First-principles data

W-for-Si substitution at the (112)[1-10] symmetric tilt grain boundary in WSi2 with the C11b structure, interface area per antisite atom A = 0.82 nm² by RPBE (remark: not checked against measurements; the antisite atom relaxes over 1 Å off that site) -> energy of the solute at its most stable segregation site minus that on a substitutional site in bulk WSi2 -2.53 eV